DFT results

Within r2SCAN, ordered GeSe0.5Te0.5 (space group Cm, No. 8) (under biaxial strain of +1.5% in the (001) plane) is found to have an energy relative to the unstrained structure of 1.658 meV/atom and a mean in-plane stress σ∥ (positive = tensile) of 0.721 GPa.

Al5P4Sb (space group R3m) (+1.5% uniaxial strain along [0001]) was studied in r2SCAN, where its energy relative to the unstrained structure equals 2.329 meV/atom and its uniaxial stress (tension positive) equals 2.211 GPa.

Within PBEsol, Fe2B (space group I4/mcm) (+2.4% biaxial strain in the (001) plane) (remark: doubtful) is found to have an energy relative to the unstrained structure of 16.45 meV/atom.

Within BEEF-vdW, AgCu (space group P4/mmm, No. 123) (-2% strain applied along the [100] axis) is found to have an energy relative to the unstrained structure of 1.272 meV/atom and a uniaxial stress (tension positive) of -1.433 GPa.

P3Cl14Br (space group I4/m, No. 87) (-3% strain along the [110] axis, no transverse cell relaxation) was studied in PET-OMAD-S+D3(BJ) (machine-learned potential), where its energy relative to the unstrained structure equals 1.362 meV/atom and its uniaxial stress (tension positive) equals -0.635 GPa.

Within PET-MAD-S 1.6 (machine-learned potential), KNi2Sb2P2 (space group Immm, No. 71) (+3% [010]/[001] shear strain) is found to have an energy relative to the unstrained structure of 0.989 meV/atom and a tangential stress of 0.480 GPa.

Within MACE-MPA-0 (machine-learned potential), Mg5HgS4Se2 (space group P3m1, No. 156) (under biaxial strain of -1.5% in the (11-20) plane) is found to have an energy relative to the unstrained structure of 2.328 meV/atom and a mean in-plane stress σ∥ (positive = tensile) of -0.976 GPa.

Hg3Zn3Se4Te2 (space group P3m1, No. 156) (under biaxial strain of +3% in the (0001) plane, other dimensions fixed) was studied in r2SCAN, where its energy relative to the unstrained structure equals 16.45 meV/atom and its mean in-plane stress σ∥ (positive = tensile) equals 3.005 GPa.

Within CHGNet 0.3.0 (machine-learned potential), NiVO4 (space group Imma, No. 74) (under biaxial strain of -2.4% in the (001) plane) is found to have an energy relative to the unstrained structure of 9.626 meV/atom and a mean in-plane stress σ∥ (positive = tensile) of -6.363 GPa.

Within PBEsol, LuGaB2O6 (space group R-3, No. 148) (under biaxial strain of +3% in the (0001) plane) (remark: doubtful: two programs disagree under PBEsol) is found to have an energy relative to the unstrained structure of 19.38 meV/atom.

Within Stillinger-Weber (force field), ordered CdS0.6Te0.4 (space group Imm2, No. 44) (under biaxial strain of +0.75% in the (010) plane) is found to have an energy relative to the unstrained structure of 0.977 meV/atom and a mean in-plane stress σ∥ (positive = tensile) of 0.736 GPa.

Within EAM (force field), Ti2CuAl2 (space group I4mm, No. 107) (under biaxial strain of +1% in the (001) plane) is found to have an energy relative to the unstrained structure of 0.719 meV/atom and a mean in-plane stress σ∥ (positive = tensile) of 0.652 GPa.

Within HSE06, Y7Ni2TeSe (space group Imm2, No. 44) (+0.5% strain applied along the [001] axis) is found to have an energy relative to the unstrained structure of 0.156 meV/atom and a uniaxial stress (tension positive) of 0.342 GPa.

Ni3Ga (space group I4/mmm) (+1.5% uniaxial strain along [110]) was studied in PET-MAD-S 1.6 (machine-learned potential), where its energy relative to the unstrained structure equals 1.281 meV/atom and its uniaxial stress (tension positive) equals 2.464 GPa.

Mg2Sc2O5 (space group P63/mmc, No. 194) (-3% strain applied along the [1-100] axis) was studied in r2SCAN, where its energy relative to the unstrained structure equals 5.131 meV/atom and its uniaxial stress (tension positive) equals -4.307 GPa.

Within PET-OMat-S (machine-learned potential), Mn3FeB3C (space group Pm, No. 6) (under biaxial strain of +2.4% in the (001) plane, other dimensions fixed) is found to have an energy relative to the unstrained structure of 15.16 meV/atom and a mean in-plane stress σ∥ (positive = tensile) of 11.94 GPa.

Within EAM (force field), ordered Zr0.5Ti3.5AuAg (space group I4mm, No. 107) (under biaxial strain of +2.25% in the (001) plane) (remark: doubtful: it relaxed to a cell whose proportions differ from the given one's by over 8%) is found to have an energy relative to the unstrained structure of 3.160 meV/atom and a mean in-plane stress σ∥ (positive = tensile) of 1.096 GPa.

LaPS (space group Pnma) (-1.5% uniaxial strain along [100]) was studied in PBEsol, where its energy relative to the unstrained structure equals 2.307 meV/atom and its uniaxial stress (tension positive) equals -2.194 GPa.

Within r2SCAN, CrRu2MgZn (space group Pmmn) (+2.25% biaxial strain in the (100) plane, other dimensions held) (remark: doubtful) is found to have an energy relative to the unstrained structure of 11.97 meV/atom.

WOBr4 (space group I4) (-2.25% biaxial strain in the (001) plane) was studied in LDA (remark: doubtful), where its energy relative to the unstrained structure equals 4.268 meV/atom and its mean in-plane stress σ∥ (positive = tensile) equals -1.273 GPa.

Within r2SCAN, Ni3C (space group P6322, No. 182) (under biaxial strain of +2.25% in the (10-10) plane, other dimensions fixed) (remark: doubtful) is found to have an energy relative to the unstrained structure of 14.16 meV/atom.

WO3 (space group P-421m) (-1.6% uniaxial strain along [001]) was studied in PET-OMat-S (machine-learned potential) (remark: doubtful), where its energy relative to the unstrained structure equals 6.716 meV/atom and its uniaxial stress (tension positive) equals -8.833 GPa.

Mn6BGe2 (space group P-62m) (+1% uniaxial strain along [11-20]) was studied in SevenNet-l3i5 (machine-learned potential), where its energy relative to the unstrained structure equals 0.339 meV/atom and its uniaxial stress (tension positive) equals 0.925 GPa.

ordered Cr2FeAl0.5Ga0.5 (space group Pmmn, No. 59) (under biaxial strain of -2% in the (010) plane) was studied in PET-OMAD-S (machine-learned potential), where its energy relative to the unstrained structure equals 13.05 meV/atom and its mean in-plane stress σ∥ (positive = tensile) equals -9.703 GPa.